YCrO2S (Imma) | r²SCAN | magnetic moment per atom: 0.00 Bohr magnetons per atom
KVF6 (R-3m) | PBE+U | magnetic moment per atom: 0.00 Bohr magnetons per atom
LiAsSe2 (P21/c) | r2SCAN+rVV10 | magnetic moment per atom: 0.00 Bohr magnetons per atom
Ni4GaAl2Si (P4/mmm, #123) | r²SCAN | magnetic moment per atom: 0.00 Bohr magnetons per atom
Cs2MgHgF6 (Fm-3m, #225) | HSE06 | magnetic moment per atom: 0.00 Bohr magnetons per atom
LiMnCl3 (R3c, #161) | r2SCAN+U | magnetic moment per atom: 0.00 Bohr magnetons per atom
MnCuP (P-62m, #189) | PBE | magnetic moment per atom: 0.00 Bohr magnetons per atom
Ru3Ga2Al (P4/mmm, #123) | r²SCAN | magnetic moment per atom: 0.00 Bohr magnetons per atom
Cs2ThI3Cl3 (Pmn21, #31) | r²SCAN | magnetic moment per atom: 0.00 Bohr magnetons per atom
Fe5Co3 (R-3m, #166) | r²SCAN | magnetic moment per atom: 2.39 Bohr magnetons per atom
FrFeF4 (P4/mmm) | r2SCAN+U | magnetic moment per atom: 0.00 Bohr magnetons per atom
Mn3Sb2Te (Cmcm) | r²SCAN | magnetic moment per atom: 2.05 Bohr magnetons per atom
Fr2NaMnO4 (P21/m, #11) | r2SCAN+U (remark: the magnetic order is undecided) | magnetic moment per atom: 0.25 Bohr magnetons per atom
Hf3GeO8 (P2, #3) | PBE | magnetic moment per atom: 0.00 Bohr magnetons per atom
Tl2HgI4 (Pnma, #62) | r2SCAN+rVV10 | magnetic moment per atom: 0.00 Bohr magnetons per atom
TiNbBO (Cmcm, #63) | PBE | magnetic moment per atom: 0.00 Bohr magnetons per atom
SrEuS2 (R-3m, #166) | r²SCAN | magnetic moment per atom: 1.75 Bohr magnetons per atom
Cs2NaAuF6 (I4/mmm, #139) | r2SCAN+rVV10 | magnetic moment per atom: 0.00 Bohr magnetons per atom
LaAuSn (P63mc) | r²SCAN | magnetic moment per atom: 0.00 Bohr magnetons per atom
La6Al2CN (Fm-3m, #225) | r²SCAN | magnetic moment per atom: 0.00 Bohr magnetons per atom
Rb2AgIrF6 (Fm-3m, #225) | PBEsol | magnetic moment per atom: 0.00 Bohr magnetons per atom
Mn2VF6 (P-31m, #162) | HSE06 | magnetic moment per atom: 0.78 Bohr magnetons per atom
Li3IrO4 (Cmmm, #65) | r²SCAN | magnetic moment per atom: 0.00 Bohr magnetons per atom
SrMnCrThO6 (P-1, #2) | r2SCAN+U | magnetic moment per atom: 0.00 Bohr magnetons per atom